Calculated properties

Formula	Case	Functional	Remark	Result
V_O–N complex near the a-HfO2/a-InGa3Zn2O8 interface	1.4 Å deep in a-InGa3Zn2O8, measured from interface 1	TASK	one site in one model; a metastable level in HSE06; the glass itself may hold the carrier; includes a wider rearrangement of the stack; an unsure charge correction; the same calculation in HSE06 missed its lab check	+2/+1 CTL referenced to the VBM of amorphous InGa3Zn2O8 0.94 eV
interstitial Ga atom in the vicinity of the a-Al2O3/a-InGa3Zn2O8 interface	on the a-Al2O3 side, 5.2 Å from interface 2, bonds to O: 4 at charge +3, 1 at charge +1	TASK	one site in one model; the same calculation in HSE06 missed its lab check	+3/+1 CTL referenced to the VBM of amorphous InGa3Zn2O8 2.65 eV